DFT results

## C at the Σ9 (114)[1-10] symmetric tilt grain boundary in fcc Cu, 0.92 solute atoms per nm²
DFT-r2SCAN results
remark: this method missed its lab check; a lower structure may exist
segregation energy from its most stable site in bulk Cu (negative if bound) (most stable site): -0.54 eV